According to RPBE//r2SCAN+rVV10, the reaction Hf* + 4 F* + 2 CF3COOH(g) → Hf vacancy + HfF2(CF3COO)2(g) + 2 HF(g) at a top Hf atom (originally bonded to 6 F; already out on the surface, 6.3 Å from its lattice site) on fluorinated m-HfO2(-111) with 18.3 F/nm² (surface: rebuilt, cell area: 1.31 nm²) (remark: r2SCAN+rVV10 missed its lab check on which materials etch; the surface has many rebuilt forms, and lower ones may exist; the surface is metastable, as it has a lower form) has a ΔE_rxn per atom removed (overall reaction) of 1.75 eV.

According to r2SCAN+rVV10, the etch reaction GaF3(s) + 2 CF3COOH(g) → GaF(CF3COO)2(g) + 2 HF(g) of GaF3 bulk phase in R-3c has a ΔE_rxn per atom removed (overall reaction) of 2.49 eV.

At the r2SCAN+rVV10 level, the reaction Sn* + 4 F* + 3 HCOOH(g) → Sn vacancy + SnF(HCOO)3(g) + 3 HF(g) at a top Sn atom (originally bonded to 5 O and 1 F) on fluorinated rutile SnO2(110) surface with F coverage of 9.3 nm⁻² (1.29 nm² surface cell) (remark: this method missed its lab check on which materials etch; sensitive to the slab's thickness) shows a ΔE_rxn per atom removed (overall reaction) of 5.34 eV.

According to RPBE//r2SCAN+rVV10, the reaction Hf* + 4 F* + 2 Si(CH3)3(OCH3)(g) → Hf vacancy + HfF2(OCH3)2(g) + 2 SiF(CH3)3(g) at a top Hf atom (originally bonded to 6 F) on HfF4(-111) (1.78 nm² cell) (remark: r2SCAN+rVV10 missed its lab check on which materials etch) has a ΔE_rxn per atom removed (overall reaction) of 0.84 eV.

According to HSE06-D3(BJ)//r2SCAN+rVV10, the reaction La* + 3 Cl* + H(Me2amd)(g) → La vacancy + LaCl2(Me2amd)(g) + HCl(g) (Me2amd = N,N'-dimethylacetamidinate) at a top La atom (originally bonded to 8 Cl) on (10-10) surface of LaCl3 (1.96 nm² surface cell) (remark: r2SCAN+rVV10 missed its lab check on which materials etch) has a ΔE_rxn per atom removed (overall reaction) of 5.22 eV.

According to HSE06-D3(BJ)//r2SCAN+rVV10, the etch reaction AlF3(s) + DME(g) → AlF3(DME)(g) (DME = 1,2-dimethoxyethane) of AlF3 bulk phase in R-3c (remark: only r2SCAN+rVV10 has a lab check's verdict) has a ΔE_rxn per atom removed (overall reaction) of 1.57 eV.

At the r2SCAN+rVV10 level, the etch reaction SnF4(s) + 2 CH3SH(g) → SnF2(SCH3)2(g) + 2 HF(g) of SnF4 bulk phase in I4/mmm shows a ΔE_rxn per atom removed (overall reaction) of 1.60 eV.

According to RPBE//r2SCAN+rVV10, the reaction Pd* + 2 Cl* + 2 Hacac(g) → Pd vacancy + Pd(acac)2(g) + 2 HCl(g) at a top Pd atom (originally bonded to 4 Cl) on α-PdCl2(110) (1.55 nm² surface cell) (remark: r2SCAN+rVV10 missed its lab check on which materials etch) has a ΔE_rxn per atom removed (overall reaction) of 1.53 eV.

At the r2SCAN+rVV10 level, the etch reaction PbF2(s) + 2 pyridine(g) → PbF2(py)2(g) (py = pyridine) of PbF2 bulk phase in Fm-3m shows a ΔE_rxn per atom removed (overall reaction) of 0.95 eV.

According to HSE06-D3(BJ)//r2SCAN+rVV10, the reaction Y* + 3 F* + 2 HI(g) → Y vacancy + YFI2(g) + 2 HF(g) at a top Y atom (originally bonded to 8 F) on (010) surface of YF3 (1.66 nm² surface cell) (remark: r2SCAN+rVV10 missed its lab check on which materials etch) has a ΔE_rxn per atom removed (overall reaction) of 5.90 eV.

According to RPBE//r2SCAN+rVV10, the etch reaction MgF2(s) + 2 C2H6(g) → Mg(C2H5)2(g) + 2 HF(g) of MgF2 bulk phase in P42/mnm (remark: only r2SCAN+rVV10 has a lab check's verdict) has a ΔE_rxn per atom removed (overall reaction) of 7.42 eV.

At the rev-vdW-DF2//r2SCAN+rVV10 level, the etch reaction ScF3(s) + 2 NMe3(g) → ScF3(NMe3)2(g) of bulk ScF3 in Pm-3m (remark: only r2SCAN+rVV10 has a lab check's verdict) shows a ΔE_rxn per atom removed (overall reaction) of 0.58 eV.

At the rev-vdW-DF2//r2SCAN+rVV10 level, the reaction Cu* + 2 Cl* + H(Me2amd)(g) → Cu vacancy + CuCl(Me2amd)(g) + HCl(g) (Me2amd = N,N'-dimethylacetamidinate) at a top Cu atom (originally bonded to 4 Cl) on CuCl2(001) (1.67 nm² cell) (remark: r2SCAN+rVV10 missed its lab check on which materials etch; a lower magnetic state may exist; its electronic state is in doubt) shows a ΔE_rxn per atom removed (overall reaction) of 2.81 eV.